At the GGA-PBEsol level, rhombohedral CoNiC₄ (#166) shows an a of 3.318 Å, a unit-cell edge length c of 14.68 Å, a crystallographic density Dx of 5.899 g/cm³ and an average nearest-neighbor distance of 1.964 Å.

At the SevenNet-0+D3(BJ) (machine-learned potential) level, cubic KNbO₃ shows a minimum optical phonon frequency ω_min at the Γ point (imaginary modes negative) of -185.7 1/cm.

At the GGA-PBEsol level, orthorhombic CoNiGeSi (#26) (+0.75% uniaxial strain along [010]) shows an a of 3.195 Å, a unit cell dimension b of 5.865 Å, a unit-cell edge length c of 5.240 Å, a crystallographic density Dx of 7.385 g/cm³, an average nearest-neighbor distance of 2.285 Å and a smallest first-neighbour distance of nickel of 2.273 Å.

According to r²SCAN, monoclinic TiNbSi₄ (#11) has a ΔHf of -0.47 eV atom⁻¹.

According to r²SCAN, trigonal SnPbSi (#156) has a ΔHf of 0.25 eV atom⁻¹.

According to LAK, a sheet of Sb2Ge3O9 (+1% uniaxial strain in its plane, at right angles to a shortest lattice vector) has a theoretical minimum direct band gap of 4.824 eV.

At the GGA-PBEsol level, orthorhombic NaCoF₄ (#65) (-1.5% biaxial strain in the (001) plane, other dimensions held) shows a largest local magnetic moment (spin contribution) of 3.091 Bohr magnetons, a ΔE vs. the undeformed cell of 3.088 meV/atom and a direction-averaged in-plane stress σip (positive for tension) of -1.850 GPa.

At the MACE-MPA-0 (machine-learned potential) level, ScS (Fm-3m) (on the lattice of SmS) (remark: without LO-TO splitting) shows a top zone-centre optical mode of 125 1/cm.

At the GGA-PBE level, trigonal In₂AlP₃ (#156) (-0.8% uniaxial strain along [0001]) shows an average transverse strain of 0.176 %.

According to GGA-PBE, tetragonal VZrC₂ (#123) has a C13 of 106.5 GPa, a C33 of 529.4 GPa, a C44 of 156.8 GPa, a Drude plasma energy ħω_p averaged over directions of 4.500 eV, an ωp (basal plane) of 4.014 eV and a c-axis Drude plasma frequency of 5.342 eV.

At the GGA-PBEsol level, half-Heusler IrMnSb (F-43m) (-1.2% uniaxial strain along [001]) shows a cell volume per atom of 18.2 Å³ per atom.

At the PET-MAD-S 1.6 (machine-learned potential) level, Sr2TiSnO6 (I4/m) (-0.5% biaxial strain in the (001) plane) shows a cell volume per atom of 12.5 Å³ per atom.

According to GGA-PBEsol, cubic SrHfO₃ (#221) has an a of 4.096 Å, a crystallographic density Dx of 7.591 g/cm³ and an average nearest-neighbor distance of 2.218 Å. As measured, it has a = 4.08 Å (E2_1 (perovskite type)). As measured, SrHfO3 (orthorhombic perovskite, Pnma) has a density of 7.6 g/cm³.

According to MACE-MPA-0 (machine-learned potential), BaPt3O6 (Cmmm) has a bulk elastic modulus of 151 GPa.

At the GGA-PBE level, Pb2HfTiO6 (P4mm) shows a cell volume per atom of 13.8 Å³ per atom.

According to GGA-PBEsol, α-TeO2 (P41212) has a theoretical energy gap of 2.81 eV. Experiment gives it an optical gap of 3.5 eV.

According to GGA-PBE, monoclinic ordered Mg₀.₃₇₅Zn₀.₆₂₅O (#6) (+1% biaxial strain in the (001) plane) has a theoretical energy gap of 1.54 eV.

At the GGA-PBEsol level, monoclinic Ge₂BiSbTe₅ (#8) (+0.8% biaxial strain in the (001) plane) shows a ΔE vs. the undeformed cell of 1.080 meV/atom and a direction-averaged in-plane stress σip (positive for tension) of 0.764 GPa.

According to HSE06@PBE, monoclinic WO₃ (#14) (+1.6% uniaxial strain along [001]) (remark: doubtful: the cells may differ in a second way, such as a distortion that only some of them made, so their differences needn't come from the stated change) has a theoretical energy gap of 2.67 eV. Experiment gives unstrained WO3 (P21/c) a band gap of 2.6 eV (bulk).

According to PET-OMat-S (machine-learned potential), rhombohedral ZnCdHfGeO₆ (#146) (+2.25% biaxial strain in the (0001) plane, other dimensions held) has a ΔE vs. the undeformed cell of 15.90 meV/atom and a direction-averaged in-plane stress σip (positive for tension) of 9.405 GPa.

At the HSE level, orthorhombic Pb₂SnTiO₆ (#25) shows a theoretical minimum direct band gap of 3.077 eV.

At the GGA-PBEsol level, tetragonal TiCo₂Al (#123) (-0.8% uniaxial strain along [001]) shows a minimum optical phonon frequency ω_min at the Γ point (imaginary modes negative) of 199.1 1/cm.

According to r²SCAN, rhombohedral VMn₂AlO₆ (#146) (remark: not the ground state) has a largest local magnetic moment (spin contribution) of 3.827 Bohr magnetons.

According to WC, InVSe4 (P21/c) (spins ferromagnetic) has a net spin moment of 0.25 μB per atom.